DD-r2SCAN + one-dimensional multiphonon theory with HSE06 coupling run on m-HfO2, As_O defect, O site type: 3 × Hf at mean 2.08 Å, spin polarization 0 μB at q = +3 and 1 μB at q = +2, metastable minimum used for q = +3 (remark: it has rearranged away from the named sites; one charge is never the lowest (negative U); other routes probably dominate; depends on where the coupling is taken; such values missed their lab check badly, and real capture can be far faster) finished: direct multiphonon capture cross-section at 300 K (electron capture at charge +3) = 7.5e-22 cm²
HSE06 + one-dimensional multiphonon theory run on 4H-SiC, Ta_i defect, net spin moment: 0 μB for charge +3, 1 μB for charge +2 (remark: from an extrapolated curve; other routes probably dominate; such values missed their lab check badly, and real capture can be far faster) finished: direct multiphonon capture cross-section at 300 K (electron capture at charge +3) = 1.2e-22 cm², direct multiphonon capture cross-section at 150 K (electron capture at charge +3) = 3e-23 cm², direct multiphonon capture cross-section at 450 K (electron capture at charge +3) = 7.1e-22 cm², direct multiphonon capture coefficient at 300 K (electron capture at charge +3) = 2.3e-15 cm³/s, activation energy of the capture cross-section near 300 K (electron capture at charge +3) = 0.09 eV
DD-r2SCAN + one-dimensional multiphonon theory with HSE06 coupling run on β-Si3N4 [P63/m, No. 176], P_N defect, N site type: 3 × Si at mean 1.74 Å, spin polarization 1 μB at q = +1 and 0 μB at q = 0, metastable minimum used for q = +1 (remark: one charge is never the lowest (negative U); one vibration describes it poorly; from an extrapolated curve; such values missed their lab check badly, and real capture can be far faster) finished: direct multiphonon capture cross-section at 300 K (hole capture at charge 0) = 6.4e-15 cm²
r2SCAN + one-dimensional multiphonon theory with HSE06 coupling run on GaN, N_Ga defect, net spin moment: 1 μB for charge +1, 0 μB for charge 0 (remark: from an extrapolated curve; other routes probably dominate; such values missed their lab check badly, and real capture can be far faster) finished: direct multiphonon capture cross-section at 300 K (hole capture at charge 0) = 6.8e-20 cm²
HSE06 + one-dimensional multiphonon theory run on Si, Au_Si–In_Si, net spin moment: 2 μB for charge 0, 1 μB for charge -1 (remark: the spin is unsure; from an extrapolated curve; other routes probably dominate; such values missed their lab check badly, and real capture can be far faster) finished: direct multiphonon capture cross-section at 300 K (electron capture at charge 0) = 7.2e-20 cm², direct multiphonon capture cross-section at 150 K (electron capture at charge 0) = 6e-22 cm², direct multiphonon capture cross-section at 450 K (electron capture at charge 0) = 6.8e-19 cm², direct multiphonon capture coefficient at 300 K (electron capture at charge 0) = 1.5e-12 cm³/s, activation energy of the capture cross-section near 300 K (electron capture at charge 0) = 0.16 eV